First-principles data

Task: estimate the PBEsol result for CaHfIrZn [F-43m].
Answer: density of states within about 0.2 eV of the Fermi level 0.553 states/eV per atom, mean Fermi velocity 5.454 10⁵ m/s, shear modulus (Hill average) 35.09 GPa, Young's modulus (Hill average) 95.86 GPa, elastic constant C11 164.3 GPa and elastic constant C12 96.73 GPa

Q: What does r2SCAN give for a (101̄0) slab of MgZn2-type HfAl₂ (film thickness 4.5 Å)?
A: The density of states within about 0.2 eV of the Fermi level is 0.767 states/eV per atom.

Q: What does PBE give for a (110) slab of bct Sn [I4/mmm, No. 139] (film thickness 20.1 Å)?
A: The density of states within about 0.2 eV of the Fermi level is 0.589 states/eV per atom.

Q: What does WC give for a (001) slab of Ag (film thickness 10.1 Å)?
A: The density of states within about 0.2 eV of the Fermi level is 0.255 states/eV per atom.

Task: estimate the LDA result for δ′-Ti2N [I41/amd].
Answer: density of states within about 0.2 eV of the Fermi level 0.421 states/eV per atom

Task: estimate the PBE+D3 result for a (110) slab of LaB₆ [Pm3̄m, No. 221] (film thickness 14.7 Å).
Answer: density of states within about 0.2 eV of the Fermi level 0.192 states/eV per atom

Task: estimate the r2SCAN result for V₃B₂ [P4/mbm, No. 127].
Answer: density of states within about 0.2 eV of the Fermi level 0.330 states/eV per atom

Q: What does PBEsol give for HfZr₂N₃ [P3̄m1, No. 164]?
A: The density of states within about 0.2 eV of the Fermi level is 0.304 states/eV per atom.

Q: What does PBE give for a slab model of the (001) surface of Ir (thickness ≈ 10 Å, Pt substituted for the outermost Ir)?
A: The density of states within about 0.2 eV of the Fermi level is 1.166 states/eV per atom.

Task: estimate the r2SCAN result for a two-dimensional structure of 4Hb-TaSe₂ [P6₃/mmc, No. 194] (5 ML).
Answer: density of states within about 0.2 eV of the Fermi level 0.558 states/eV per atom

Task: estimate the PBEsol result for a (001) slab of SrNiO₂ [Cmcm, No. 63] (film thickness 3.7 Å).
Answer: density of states within about 0.2 eV of the Fermi level 0.742 states/eV per atom, spin polarisation near the Fermi level -95.29 % and largest spin moment on one atom 0.700 μB

Task: estimate the PBEsol result for a (100) slab of beta-tin-type InSb [I4̄m2, No. 119] (film thickness 8.7 Å).
Answer: density of states within about 0.2 eV of the Fermi level 0.391 states/eV per atom